First-principles data

According to HSE06-D3//r²SCAN+rVV10, NF3 on a hydroxylated hexagonal La2O3(0001) slab with 10.0 surface OH per nm² (associative (non-dissociative) adsorption at 0.83 nm⁻²) (remark: not checked against measurements; one of several forms of this termination; the surface is metastable, as it has a lower form; at best metastable, as a reacted form is lower in r2SCAN+rVV10) has a binding energy to the surface (negative if bound) of -0.21 eV. At the r²SCAN-D4/SMD//B3LYP-D4 with 12 explicit outer waters level, the aqueous equilibrium HI ⇌ I⁻ + H⁺ (remark: the method's mean absolute error on like measurements is 2.0 log units; a species often fell apart among outer waters) shows a pKa (25 °C) of -15.0. According to DFT (LDA), wurtzite Al0.67Sc0.33N co-doped with Ca (4.17% of cation sites) and Si (4.17% of cation sites) (stress-free, one Al28Sc16Si2Ca2N48 SQS, homogeneous ferroelectric reversal along the path through the layered-hexagonal nonpolar reference) (remark: the same calculation in r2SCAN+rVV10 missed its lab check; real films switch at far lower fields) has an intrinsic coercive field from the maximum slope of the switching path, forward of 9.4 MV/cm and an intrinsic Ec from the steepest slope of the path (backward) of 9.1 MV/cm. At the r²SCAN on r²SCAN+rVV10 geometries level, a surface Si atom (bonded to 4 O; 4.9 Å below the surface's top heavy atom; one of 4 alike) of α-cristobalite SiO2(101) with 2.4 OSiMe3 and 2.4 OH per nm² (remark: one of several forms of this termination) shows a ground-state Bader charge of Si of 3.23 e, a Bader atomic charge q(Si) in the core-hole final state, hole charge counted of 3.50 e and a full span of initial-state Si 2p3/2 XPS shifts within the set of like atoms (highest − lowest) of 0.05 eV. At the PBE0-D3(BJ) on r²SCAN+rVV10 geometries level, the reaction Si-O + H2O → Si-OH + H-O of one molecule with one Si-O bond in amorphous Si40O40N18C10H14 cell representing SiOCN with 11 at.% H (one typical scissile bond of 1.63 Å, first coordination shell of the attacked Si: 2 O, 1 N, 1 C, of the leaving O: 2 Si subtending 126°) (remark: barely checked against measurements; the glass is a bond-switching model; probably about 0.2 eV too low, to judge by coupled cluster on molecules; the attacked bond doesn't fully break) shows an energy of the transition state with respect to the separated reactants (free molecule and glass) of 1.33 eV and a barrier to reaction from the molecule's energetically most favourable state beside the bond of 2.07 eV. At the rev-vdW-DF2 level, the elementary step SiCl2I* + * → SiCl2* + I* on TaSi2(10-12) with Si termination shows a silicon-iodine distance in the activated complex (bond being broken) of 3.31 Å, a magnitude of the TS imaginary frequency with the slab atoms held fixed of 52 cm^-1, a Q_ads^TS (Bader, net) of -0.54 e and a zero-point energy correction to the forward activation energy of -0.01 eV. At the DD-PBE0 level, H_O in a-InGaO (In:Ga = 1:1) (remark: a learned potential made the glass; not checked against measurements; in r2SCAN it would probably ionise first at some sites) shows a σ(Em,min) over sites, metal-bound H → OH, q = +1 of 0.31 eV and a std. dev. of the lowest single-hop energy barrier over sites, H migration among metal sites, charge state +1 of 0.76 eV. At the CCSD(T)//ωB97X-D3(BJ) level, the gas-phase dissociative ionization e⁻ + PH2(iPr) → PH(iPr) + H⁺ + 2 e⁻ (remark: not checked against measurements) shows a thermochemical threshold at 0 K of 17.04 eV. According to HISS, interstitial H next to interstitial O in beta-Si3N4 in P63/m (net spin 0 μB at charge +1 and 1 μB at charge 0) (remark: one charge is never the lowest (negative U)) has a mass-weighted lattice relaxation ΔQ between the +1 and 0 charge states of 2.60 amu^½ Å and a largest shift in atomic position between the relaxed +1 and 0 charge states of 0.45 Å. According to DFT-PBEsol, an adsorbed rhodium cluster of 4 atoms on clean ZrN(100) (lowest total energy among the structures sampled, no cluster-surface reaction) (remark: the same calculation in r2SCAN+rVV10 missed its lab check) has an energy gain per atom on clustering of isolated adatoms (positive if clustering is favourable) of 0.45 eV, a reaction energy for cluster(N) → cluster(N−1) + isolated adatom, all adsorbed of 0.60 eV, a formation energy per atom relative to the bulk metal of 0.99 eV, an average energy per atom needed to remove all atoms of the cluster from the surface to vacuum as free atoms of 5.68 eV and an energy required to break up into separate 2- and 2-atom clusters on the surface of 0.50 eV. According to r²SCAN+rVV10, wurtzite GaN with zirconium substituted on 12.5% of cation sites and a compensating cation-vacancy concentration of 4.17% of cation sites (relaxed lattice parameters and positions (zero stress), one Ga40Zr6N48 SQS, no configurational averaging) has a mass density ρ of 5.906 g/cm3, an effective polar phonon frequency perpendicular to c of 539 cm^-1 and an effective polar-mode frequency along the c-axis of 415 cm^-1. According to r²SCAN on r²SCAN+rVV10 geometries, a surface Al atom (bonded to 3 O, and to F of the adsorbate; 0.2 Å above the adsorbate-free surface's top heavy atom) beside intact adsorbed CF4 on Al2O3(0001) (α phase, clean surface) (surface coverage 0.73 nm⁻²) has a ground-state Bader charge of Al of 2.47 e and a Bader atomic charge q(Al) in the core-hole final state, hole charge counted of 2.95 e. According to RPBE on r²SCAN+rVV10 geometries, a ferroelectric Pca2_1 Hf0.5Zr0.5O2(001) film sandwiched between Mo-terminated MoN(0001) electrodes under short-circuit conditions (8 cation planes in the ordered alloy film, lattice mismatch taken up by straining the NiAs-type MoN, sharp-interface monodomain model, polarization relative to the cubic fluorite parent) (remark: the same calculation in r2SCAN+rVV10 missed its lab check; the electrode is strained by up to 8.1%; includes any change in the interface's bonding) has a change in electron Schottky barrier height on polarization reversal (P away from minus toward the electrode) of -0.71 eV. According to r²SCAN+rVV10, SiHCl3 on hydroxylated monoclinic ZrO2(-111) with 4.5 bridging OH per nm² (associative (non-dissociative) adsorption at 0.75 nm⁻²) (remark: at best metastable, as a reacted form is lower in r2SCAN+rVV10; a bond of the surface opens) has a surface deformation energy of 1.84 eV, an energy cost of distorting the adsorbate from its free geometry to its adsorbed geometry of 3.41 eV, an interaction term of the adsorption energy, with adsorbate and surface in their deformed geometries of -7.41 eV, a non-local van der Waals contribution to the adsorption energy of -0.46 eV, a zero-point vibrational energy difference upon adsorption of 0.05 eV and a highest adsorbate harmonic frequency of 2049 cm^-1. According to r²SCAN+rVV10//rev-vdW-DF2, the (310) surface plane of CuAl2 in #140 (outer planes as cut: Cu2/Al/Al/Al at depths of 0.0/0.3/0.4/1.6 Å, axes: 6.0 × 6.0 × 4.9 Å) (remark: not checked against measurements) has a work function of 4.25 eV. According to rev-vdW-DF2, Ru(0001) with adsorbed CCH2OH (remark: this method missed its lab check) has an E_form (ref. CH4(g), H2O(g), H2(g)) of 1.68 eV. At the DD-PBE0 on HSE06 geometries level, N on Al's site in wurtzite AlN in P63mc (charge -3, spin 1/2, about C1 symmetry, nucleus: Al with 4 N at 1.81 to 1.90 Å, 2.89 Å from the atom with the most spin) (remark: the sign means little, as η is near 1) shows a ²⁷Al nuclear quadrupole coupling constant (NQCC) of 4.38 MHz. According to binary-encounter-Bethe (BEB) theory on Hartree-Fock orbitals with an ωB97M-V threshold, gaseous BiPh2 (name: diphenylbismuth) (remark: not checked against measurements) has a σ_ion (total, electron impact, 50 eV) of 28.3 Å², a σ_ion (total, electron impact, 70 eV) of 29.5 Å², a σ_ion (total, electron impact, 100 eV) of 28.4 Å², a σ_ion (total, electron impact, 200 eV) of 22.1 Å², a σ_ion (total, electron impact, 500 eV) of 12.8 Å² and a σ_ion (total, electron impact, 1000 eV) of 7.71 Å². According to HSE06 on r²SCAN geometries, an O atom (bonded to 2 In and 2 Zn; 2.88 Å from the defect) at an O vacancy holding one H (charge +1; as H on metal; the missing O was bonded to 3 In and 1 Ga; nearest metals Ga at 1.8 Å, In at 2.4 Å, In at 2.5 Å, In at 2.5 Å and Ga at 3.6 Å) in amorphous In-Ga-Zn-O (In:Ga:Zn = 2:1:2) (remark: such values missed their lab check; a learned potential made the glass) has a nuclear quadrupole coupling constant C_Q of ¹⁷O of -2.00 MHz. At the DFT-r2SCAN level, an O atom (bonded to 1 In and 3 Zn; 3.07 Å from the defect) at an O vacancy holding two H (charge 0; as two H on metals; the missing O was bonded to 2 In and 1 Zn; nearest metals In at 2.0 Å, Zn at 2.1 Å, In at 2.1 Å, Zn at 3.6 Å and Zn at 3.6 Å) in low-density amorphous structure of InGaZnO4 at 5.53 grams per cubic centimetre (remark: not checked against measurements; a learned potential made the glass; with the core hole its sign may differ) shows an initial-state contribution to the O 1s binding energy shift from the average over O atoms in the defect-free film of 0.24 eV and a ΔEB(O 1s, initial state) with respect to the same site in the defect-free cell of 0.13 eV. At the harmonic transition-state theory on optB88-vdW//rev-vdW-DF2 level, bond scission in CH3C* to give CH3* and a carbon adatom on the Al-terminated (110) facet of γ-TiAl (remark: the same calculation in rev-vdW-DF2 missed its lab check on barriers) shows a log10 k_fwd (s⁻¹) at 200 °C of -0.6, a log10 k_fwd (s⁻¹) at 300 °C of 1.7 and a log10 k_fwd (s⁻¹) at 400 °C of 3.4. According to DFT-r2SCAN, a free-standing (111) nanofilm (thickness 3.11 nm) of Ir in #225 (14 atomic layers thick, [10-1] transport at 300 K, states projected onto atom-centered spheres) has a proportion of the total ballistic conductance G_bal in atomic plane 7, counting from the top of 6.7 %. At the ωB97X-D3(BJ) level, the ligand-exchange pathway from SiH(CH3)3 + AlH3 to SiH2(CH3)2 + AlH2(CH3) in the gas phase shows a reaction entropy ΔSr (298 K, 1 bar) of 29.3 J/(mol K) and a ZPE correction to ΔH_rxn of 1.8 kJ/mol. According to ωB97M-V/SMD//B3LYP-D4, the aqueous cleavage of the Si-N bond of Si(NH2)2-NH in the ring Si(NH2)2NH(SiH2NH) (a cluster model of silicon nitride) by water (3 further explicit waters, in pure water, associative path) (remark: this method missed its lab check; ωB97M-V's Si-N barriers are far below those from measured etch rates) has a gas-phase electronic energy component of the Gibbs free energy of activation at 25 °C of 47.9 kJ/mol, an implicit solvation contribution to the free energy barrier at 25 °C of -22.1 kJ/mol, a ΔZPE‡ at 25 °C of 4.2 kJ/mol, a thermal contribution to the activation enthalpy (excluding zero-point energy) at 25 °C of -1.1 kJ/mol and an entropic contribution (−TΔS‡) to the Gibbs free energy of activation at 25 °C of 44.6 kJ/mol.